r²SCAN predicts that KAsS₂ in Cc, No. 9 has a density of 2.50 g/cm³, an energy above competing phases of 23 meV/atom and a cohesive energy of 3.16 eV/atom.
r2SCAN+U predicts that Na₃MoO₄ in P1̄, No. 2 has an energy of formation of -2.02 eV per atom.
r²SCAN predicts that Pd₅Cu₂Sb in I4/mmm, No. 139 has an energy of formation of -0.27 eV per atom.
the study of a defect (r2SCAN, against HSE06's band edges, with one trapped carrier's self-interaction removed) gives an In atom occupying a C lattice site (InC) in Ag₂Zn(CO₃)₂ in R3̄, No. 148 a defect's formation energy in mid-gap, under the growth that favours it of 3.02 eV.
r2SCAN+U predicts that LiMnTiO₄ in P4₃22, No. 95 has a density of 3.89 g/cm³ and an energy above competing phases of 25 meV/atom.
r²SCAN predicts that TbOBr in P4/nmm, No. 129 has a density of 6.67 g/cm³ and an energy above competing phases of -108 meV/atom.
r²SCAN predicts that a (011)-oriented W₂Mo₃Si₃ surface in Ibam, No. 72 has a work function of 4.56 eV.
r²SCAN predicts that a (121)-oriented SrCaHf₂O₆ surface in Imm2, No. 44 has a surface energy of 1.42 J/m².
r2SCAN+rVV10 predicts that TiSn₂O₆ in P4̄2₁m, No. 113 has a volume of 11.4 Å³ per atom.
r²SCAN predicts that Nb₂Cr₄Si₅ in Ibam, No. 72 has a volume of 13.1 Å³ per atom.
the study of adsorption in HSE06 (starting from r2SCAN's structures) predicts that a (001)-oriented Hf₂TiN₃ surface in I4/mmm, No. 139 has an adsorption energy of H by HSE06 of -0.225 eV.
a calculation of effective masses (r2SCAN on HSE06's structure, without spin-orbit coupling) gives MgCdGe₂P₄ in I4̄, No. 82 an electron mass in the lightest direction of 0.36 mₑ, an electron mass in the heaviest direction of 0.41 mₑ, a density-of-states mass of the electrons of 1.37 mₑ, an electrons' distance to the next band at their edge of 0.44 eV, an electrons' least distance to the next band, among the states near their edge of 0.00 eV and a distance from the electrons' edge to the other spin's of 0.00 eV.
r²SCAN predicts that a (401̄)-oriented CaLa₈Ir₄ surface in C2/m, No. 12 has a surface energy of 0.69 J/m².
r²SCAN predicts that defect chalcopyrite ZnGa₂Te₄ (remark: no self-trapped carrier was found) has a hole self-trapping energy of 0.00 eV.
HSE06 predicts that Rh7ReSe36Cl24 in P1 has a theoretical least direct gap of 1.20 eV.
GGA-PBEsol gives Hf₆C in P3̄1m, No. 162 a shear modulus of 70 GPa and a Young's modulus of 178 GPa.
r²SCAN gives an interstitial Ni atom (Niᵢ) in TaW₃ in Immm, No. 71 a binding energy of one added Ni atom of -6.10 eV, a volume that one added Ni atom takes up of 19.0 Å³ and a change of the cell's net moment with one Ni atom added of 0.00 μB.
r²SCAN predicts that GdPtZn₂ in Cmcm, No. 63 has a bulk modulus of 97 GPa.
HSE06 gives Mg5ZnN4 in Pmmn a volume of 12.1 Å³ per atom.
r²SCAN predicts that NaCaSi₄ in R3m, No. 160 has a volume of 22.2 Å³ per atom.
HSE06 gives CsGaO₂ in Fd3̄m, No. 227 a theoretical least direct gap of 4.83 eV and a theoretical band gap with spin-orbit coupling of 4.84 eV.
r2SCAN+rVV10 gives HgIn₂Se₃ in Pmma, No. 51 an energy of formation of -0.41 eV per atom.
r²SCAN gives Nb₃Pd in Pm3̄n, No. 223 a bulk modulus of 195 GPa.
r²SCAN gives LiCuIrO₄ in Imma, No. 74 a net moment of 0.14 μB per atom.